DFT results

Q: What does rev-vdW-DF2 give for S substituting for C in La2Ru2CGe2 (C2/m) (1 in 4)?
A: The density of states within about 0.4 eV of the Fermi energy is 0.533 states/eV per atom.

Task: estimate the HSE06 result for Al_Zn in RuCu3Zn4 (P4/mmm, tetragonal) (1-in-16 replacement).
Answer: density of states within about 0.4 eV of the Fermi energy 0.282 states/eV per atom

Q: What does r²SCAN give for V4AlSe8 (F-43m, cubic)?
A: The E_form is -1.0 eV/atom.

Q: What does MACE-MPA-0 (machine-learned potential) give for neutral C_i in B2 YIn (Pm-3m, cubic) (Y-rich limit, 32-atom supercell)?
A: The E_form is 0.6 eV.

Q: What does GGA-PBEsol give for Al substituting for Zn in HgZnSe2 (P-4m2) (1 in 8)?
A: The substitution energy E_sub is 0.1 eV.

Q: What does LDA give for the (0001) surface of VRh3 (P6_3/mmc, hexagonal) (film 10.7 angstroms in thickness) (remark: doubtful: it includes the strain energy of another functional's geometry)?
A: The E_surf is 2.9 J/m².

Task: estimate the r2SCAN+D3(BJ) result for FeTa2S6 (Cm, monoclinic) (remark: doubtful).
Answer: hole effective mass (harmonic mean over directions) 1.826 mₑ

Task: estimate the GGA-PBEsol result for the (010) surface of ScRh6Ga5 (Cmmm, orthorhombic) (film 12.8 angstroms in thickness).
Answer: WF 5.0 eV